[r2SCAN+D3(BJ)] monoclinic C7H6Cl4N2O2 (space group Cc, #9), at 4 GPa: mean electron effective mass = 2.36 m_e